DFT results

Formula	Space group	Method	Result
KNa2CaFe2(PO4)3	C2/c, no. 15	r2SCAN+U	lowest optic-mode frequency ω_opt,min 58 1/cm
MgFeP2O7	P-1, no. 2	r2SCAN+U	lowest optic-mode frequency ω_opt,min 78 1/cm
VBO4	P-43n	r²SCAN	lowest optic-mode frequency ω_opt,min 38 1/cm; Reststrahlen band width (Re ε < 0) within 770–1250 cm⁻¹ 297 1/cm
Gd2Be3W2O12	I41/acd	r²SCAN	lowest optic-mode frequency ω_opt,min 57 1/cm
SrMn(CO3)2	P63/m, no. 176	r2SCAN+U	lowest optic-mode frequency ω_opt,min 44 1/cm
Ba4Cu4Sn19	I-43m, no. 217	r2SCAN+rVV10	lowest optic-mode frequency ω_opt,min 34 1/cm; frequency of the highest optical mode at q = 0 neglecting LO–TO splitting 211 1/cm; frequency ω for in-phase motion of barium and its periodic copies 56 1/cm